Computed values

| Formula | System | Method | Remark | Result |
|---|---|---|---|---|
| amorphous In-Ga-Zn-O (In:Ga:Zn = 2:1:3) | In atom (bonded to 5 O; 3.29 Å from the defect) at interstitial H (charge +1; as a hydroxyl; nearest metals Zn at 2.2 Å, Zn at 2.4 Å, Zn at 2.4 Å, Zn at 2.5 Å and Zn at 3.2 Å) | DFT-r2SCAN | such values missed their lab check, which had only other elements; a learned potential made the glass; includes a lasting rearrangement of the glass | quadrupole coupling C_Q of ¹¹⁵In -259 MHz; field-gradient asymmetry η 0.85 |
| SiH3CH3* dissociation into SiH2CH3* and H* on the Si-terminated (112) surface of tetragonal MoSi2 with 5.6 preadsorbed I atoms per nm² | surface cell area 1.24 nm² | harmonic transition-state theory on rev-vdW-DF2 | this method missed its lab check on clean surfaces' barriers; the surface itself rearranges; the barrier may be far too high, as the path may not begin at the reactant's lowest pose; the layer rearranges into a higher form than its reference, and a lower one may exist; the search may have missed a lower arrangement of the layer | log10 of the forward rate constant in s⁻¹ (200 °C) 1.7; log10 of the forward rate constant in s⁻¹ (300 °C) 3.6; log10 of the forward rate constant in s⁻¹ (400 °C) 4.9 |
| amorphous SiO2 with 1.4 free OH per nm² | reaction Si* + 2 BF3(g) → [2 B in Si's place, with 2 F adsorbed]* + SiF4(g) at a top Si atom (originally bonded to 4 O), 1.45 nm² surface cell | HSE06-D3(BJ)//r2SCAN+rVV10 | not checked against measurements; a state may be metastable; one patch of a glass that a learned potential made; the site is in a strained three-membered ring; the surface is metastable, as it has a lower form | reaction energy of the conversion -2.37 eV |
| gallium arsenide (GaAs) | vacancy–silicon complex (V_As–Si_As), charge 0, C1 symmetry, local vibrational mode: the 3rd highest of 3, mainly a stretch of Ga-Si | DFT-r2SCAN | - | harmonic wavenumber 350 cm-1; harmonic wavenumber (64-site cell, one k-point) 350 cm-1; harmonic wavenumber (³⁰Si in place of ²⁸Si at the defect's Si) 341 cm-1 |